First-principles data

1. lanthanum-doped wurtzite GaN (16.7% of cation sites), zero pressure, one Ga40La8N48 SQS, single-domain state: DFT-r2SCAN (remark: not checked against measurements) piezoelectric constant e33 0.85 C/m², piezoelectric constant e31 -0.49 C/m², piezoelectric constant e15 -0.43 C/m², piezoelectric constant e31,f of a clamped film -0.79 C/m²
2. amorphous Ga-Zn mixed oxide with a molar Ga-to-Zn ratio of 1:2, O atom (bonded to 1 Ga and 2 Zn; 3.14 Å from the defect) at interstitial H (charge +1; as a hydroxyl; nearest metals Ga at 2.4 Å, Zn at 2.5 Å, Zn at 2.5 Å, Zn at 2.6 Å and Zn at 2.8 Å): HSE06 on r2SCAN geometries (remark: such values missed their lab check; a learned potential made the glass; includes a lasting rearrangement of the glass) quadrupole coupling C_Q of ¹⁷O 4.86 MHz
3. non-crystalline HfO2 with 6.7 surface OH groups per square nanometer, reaction EtI → I* + C2H5* (EtI = iodoethane), 1.19 nm² surface unit cell: ωB97M-V//r2SCAN+rVV10 (remark: not checked against measurements; one patch of a glass that a learned potential made) reaction energy (from the separated reactants to the adsorbed products) -1.46 eV
4. the gas-phase dissociative electron attachment e⁻ + RuCl2(CO)4 → RuCl2(CO)3⁻ + CO: PBE0-D3(BJ)//ωB97X-D3(BJ) (remark: not checked against measurements) thermochemical threshold energy at 0 K -1.61 eV
5. α-cristobalite SiO2(101) slab bearing 4.9 NH2 per square nanometer of surface, band of the antisymmetric N-H stretch of weakly hydrogen-bonded NH2 bonded to Si (8 modes per cell), 1.6 nm² supercell: DFT-PBEsol (remark: one of several forms of this termination) mean length of the stretching bonds 1.022 Å
6. SiHI adsorbate on Ru/Si-terminated RuSi(110) in the CsCl structure: rev-vdW-DF2 (remark: this method missed its lab check) formation energy (against SiH4(g), HI(g) and H2(g)) -1.83 eV
7. Cr + Lu system (two neutral atoms in free space), lowest state found, head-on (180° c.m. scattering), c.m. energies: scalar-relativistic CCSD(T) (remark: not checked against measurements; less sure, as one determinant describes the pair poorly) distance of closest approach (at 1 eV) 1.948 Å, distance of closest approach (at 3 eV) 1.732 Å, distance of closest approach (at 10 eV) 1.506 Å
8. gas-phase dissociative electron attachment e⁻ + ZnMe(dmae) → ZnMe + dmae⁻, dmae: 2-dimethylaminoethoxo: PBE0-D3(BJ)//ωB97X-D3(BJ) (remark: not checked against measurements) thermochemical threshold energy at 0 K 2.36 eV
9. interstitial H in a stack of amorphous Al2O3 between TiN(001) electrodes with 5.2 more O per nm², 2.5 Å from the electrode's outer plane at interface 1, 8.6×10¹³ per cm²: DFT-PBEsol (remark: one site in one model; its own relaxation would lower it; not checked against measurements) formation energy at the electrode's Fermi level (against H2 molecules) -0.48 eV
10. (2×1)-reconstructed Si0.5Ge0.5(100) surface with each dimer atom capped by a single hydrogen atom, reaction Si-H* + AlMe2(OiPr) → Si-AlMe(OiPr)* + CH4 (ligand exchange on a hydrogen-ended surface), surface cell area 1.22 nm²: rev-vdW-DF2//r2SCAN+rVV10 (remark: not checked against measurements; one random arrangement of the alloy) activation barrier (from the adsorbed state) 1.10 eV, transition-state energy (relative to the separated reactants) 0.58 eV, reverse barrier (from the adsorbed products) 1.56 eV, overall barrier (largest rise from any state to a later one, desorption included) 1.10 eV
11. fluorinated anatase TiO2(101), with 10.3 F per nm², reaction Ti* + 4 F* + Hhfac(g) → Ti vacancy + TiF3(hfac)(g) + HF(g) at a top Ti atom (originally bonded to 4 O and 2 F), 1.16 nm² cell: HSE06-D3(BJ)//r2SCAN+rVV10 (remark: r2SCAN+rVV10 missed its lab check on which materials etch) overall reaction energy per atom removed 3.80 eV
12. V + Cu system (two neutral atoms in free space), zero of energy at infinitely separated atoms, lowest electronic state obtained: scalar-relativistic PBE0 (remark: not checked against measurements) interaction energy (0.2 Å apart) 12061.6 eV, interaction energy (0.25 Å apart) 7312.1 eV, interaction energy (0.3 Å apart) 4708.6 eV, interaction energy (0.35 Å apart) 3203.3 eV, interaction energy (0.4 Å apart) 2279.6 eV, interaction energy (0.45 Å apart) 1614.9 eV
13. the reaction cyclo[CH2CH2CH2CH2CH2]* → cyclo[CH2CH2CH2CH2CH]* + H* on Mo(111): RPBE//rev-vdW-DF2 (remark: not checked against measurements) reaction energy (each species adsorbed separately) 0.00 eV
14. vacuum-separated Hf0.5Zr0.5O2 (110) slab containing 7 cation planes and constructed from the tetragonal structure (space group P42/nmc), hkl relative to a 3.6 Å × 3.6 Å × 5.2 Å cell, alternating Hf and Zr cation planes, unpassivated: HSE06 on r2SCAN+rVV10 geometries (remark: not checked against measurements; the film left that phase as it relaxed, and what it became depends on the search; the k-mesh can miss a band edge) ionisation energy (face with the higher vacuum level) 8.18 eV, ionisation energy (face with the lower vacuum level) 8.07 eV, electron affinity (face with the higher vacuum level) 2.98 eV, electron affinity (face with the lower vacuum level) 2.87 eV, computed band gap (counting any surface states) 5.20 eV
15. amorphous Ga-Zn mixed oxide with a molar Ga-to-Zn ratio of 1:5, O atom (bonded to 4 Zn; 3.67 Å from the defect) at an O vacancy (charge +2; the missing O was bonded to 1 Ga and 2 Zn; nearest metals Zn at 2.3 Å, Zn at 2.6 Å, Zn at 2.7 Å, Zn at 2.7 Å and Ga at 3.1 Å): LAK on r2SCAN geometries (remark: such values missed their lab check; a learned potential made the glass; includes a lasting rearrangement of the glass) quadrupole coupling C_Q of ¹⁷O 2.13 MHz
16. elementary step CH2* → CH* + H* at the Hf/N-terminated (100) surface of HfN: RPBE//rev-vdW-DF2 (remark: not checked against measurements; the program warned about an electronic state) reaction energy (each species adsorbed separately) 0.80 eV
17. one Ag atom on free-standing pristine monolayer 1T-TiS2: rev-vdW-DF2 on r2SCAN+rVV10 geometries (remark: the same calculation in r2SCAN+rVV10 missed its lab check) binding energy (at its deepest site, against the free atom, positive if bound) 1.88 eV, energy relative to the free atom (at the transition state for passing through) 0.81 eV
18. [Zr(H3SiO4)(OH)(H2O)6]²⁺ in aqueous solution, dodecahedral, singlet, ligand bound by 1 O, protonated at O ×3; ligand, in any protonation state: silicate: B3LYP-D4/C-PCM with no outer waters bond length from Zr to the ligand's O 2.005 Å, bond length from Zr to hydroxide 1.994 Å, shortest bond length from Zr to water 2.298 Å, longest bond length from Zr to water 2.371 Å
19. rutile TiO2 with 2 Ga for Ti and 1 O vacancy in 8 formula units, lowest arrangement found, (101) film clamped to the lattice of RuO2, space group P1, the ideal rutile cell's axes: r2SCAN+rVV10 (remark: not checked against measurements; for one orientation of the dopants; undoped rutile TiO2 comes out much too soft; includes local shifts around the defects) mean polar displacement of Ti along a 0.049 Å, mean polar displacement of Ti along b 0.058 Å, mean polar displacement of Ti along c 0.065 Å, ionic polarization from formal charges 10.8 μC/cm²
20. wurtzite Al0.75Sc0.25N with B on 8.33% of the cation sites, (0001) film at 0% biaxial strain, one quasi-random Al32Sc12B4N48 cell, lowest unconstrained path found for polarization reversal in 48 formula units: DFT-r2SCAN (remark: not checked against measurements) switching barrier 56.2 meV per formula unit
21. anatase TiO2 supercell of 8 formula units with 1 Mg and 2 Sb substituting for Ti, lowest-energy config. found, stress = 0, SG P2, ideal anatase axes, a ≤ b, single domain, const. strain, T = 0 K: DFT-PBEsol (remark: the same calculation in r2SCAN+rVV10 missed its lab check) mean static permittivity 27.4, static permittivity along a 32.6, static permittivity along b 32.6, static permittivity along c 17.1
22. low-density amorphous structure of InGaZnO4 at 5.53 grams per cubic centimetre, H atom (neighbours In at 1.81 Å (which has 4 O), Zn at 1.88 Å (3 O); nearest O at 2.62 and 2.70 Å) at an O vacancy holding two H (charge 0; as two H on metals; the missing O was bonded to 2 In and 2 Zn; nearest metals In at 2.0 Å, Zn at 2.2 Å, In at 2.3 Å, Zn at 2.5 Å and Zn at 3.5 Å): LAK on r2SCAN geometries (remark: such values missed their lab check, which had only other elements; a learned potential made the glass) quadrupole coupling C_Q of ²H 0.054 MHz, field-gradient asymmetry η 0.18
23. one Zn adatom on free-standing monolayer 1H-MoS2 with a 21.8° pentagon-heptagon tilt boundary containing S-S bonds, transition state for permeation through the layer: r2SCAN+rVV10 (remark: the saddle is unconfirmed) distance from the sheet's mid-plane 2.91 Å, Bader charge of Zn 0.67 e, Hirshfeld moment of Zn 0.52 μB, net spin moment 0 μB, shortest Zn-S distance 2.46 Å, deformation energy of the sheet 0.29 eV
24. gaseous NClBr2⁻, doublet, anion of: dibromochloroamine: ωB97X-D3(BJ) zero-point energy 0.117 eV
25. gaseous AlCl, name: aluminium monochloride: ωB97X-D3(BJ) Hirshfeld charge on the Al atom 0.26 e, Hirshfeld charge on the Cl atom -0.26 e
26. Ru(0001) with adsorbed BH2Cl: optB88-vdW//rev-vdW-DF2 (remark: the same calculation in rev-vdW-DF2 missed its lab check) adsorption energy (negative if bound) -2.43 eV, formation energy (against BH3(g), HCl(g) and H2(g)) -3.39 eV
27. the gas-phase dissociative electron attachment e⁻ + NH2OH → NH2 + OH⁻, parent molecule: hydroxylamine: PBE0-D3(BJ)//ωB97X-D3(BJ) (remark: not checked against measurements) thermochemical threshold energy at 0 K 1.02 eV
28. the gas-phase dissociation SnH2Et⁻ → SnHEt⁻ + H: ωB97M-V//ωB97X-D3(BJ) (remark: not checked against measurements) dissociation energy at 0 K 2.82 eV
29. perovskite SrHfO3, (001) film at -1% biaxial strain, space group P21/m, pseudocubic axes a ≤ b: PBEsol on r2SCAN+rVV10 geometries (remark: this method missed its lab check) optical permittivity along a 4.44, optical permittivity along b 4.42, optical permittivity along c 4.46
30. gas-phase reaction GaHCl2 → GaHCl + Cl: a collision-limit estimate on r2SCAN-D4//PBE0-D3(BJ) (remark: not checked against measurements) log10 of an upper bound on the high-pressure rate constant in s⁻¹ (200 °C) -29.2, log10 of an upper bound on the high-pressure rate constant in s⁻¹ (300 °C) -21.1, log10 of an upper bound on the high-pressure rate constant in s⁻¹ (400 °C) -15.5
31. gas-phase dissociative ionization e⁻ + RuCp(SiH3)(CO) → Ru(SiH3)(CO)⁺ (rearranged) + Cp + 2 e⁻: PBE0-D3(BJ)//ωB97X-D3(BJ) (remark: not checked against measurements) thermochemical threshold energy at 0 K 11.33 eV
32. InF3(01-12), ligand transfer F* + BCl3 → Cl* + BFCl2, which hands Cl to a top In atom (originally bonded to 6 F; already with 1 Cl in place of as many F), surface unit cell of 1.17 nm²: r2SCAN+rVV10 (remark: this method missed its lab check on barriers) activation barrier (from the adsorbed state) 0.93 eV, transition-state energy (relative to the separated reactants) -0.13 eV, reverse barrier (from the adsorbed products) 1.94 eV, overall barrier (largest rise from any state to a later one, desorption included) 1.48 eV